According to HSE06 hybrid DFT, a native F interstitial (F_i) in monoclinic Au2ZnF8 in P21/c, no. 14 has a (+1/0) level relative to the valence band maximum of 1.04 eV, a (+1/0) level's depth below the conduction band minimum of 2.88 eV, a (0/-1) level relative to the valence band maximum of 2.03 eV and a (0/-1) level's depth below the conduction band minimum of 1.89 eV.